Simulation summary

Within PBEsol on r2SCAN geometries, Fe migration by the vacancy mechanism in VN (P-6m2) (on V's site, paired with a vacancy of V) is found to have a μ(Fe) in the lowest-energy state of 1.86 μ_B.